Simulation summary

We ran PBEsol+DMFT on PbCu₂O₃ (lead copper oxide) in P2/m and found that its largest local d moment surviving at long times in the paramagnet is 0.785 μ_B and its highest instantaneous on-site magnetic moment of the d electrons is 0.920 μ_B.

We ran AM05 on ordered Sn₀.₅Si₀.₅S₂ in I4̄ (remark: doubtful) and found that its effective mass of electrons is 0.48 m0.

We ran hybrid DFT (HSE06) on the Hf-Ru-Cu compound HfRuCu₄ in F4̄3m and found that its DOS within ~0.2 eV of EF is 0.555 states/eV per atom.

We ran DFT (LDA) on ZrTeSeCl₂ in Cm (remark: doubtful: it includes the strain energy of another functional's geometry) and found that its formation enthalpy is -1.4 eV per atom.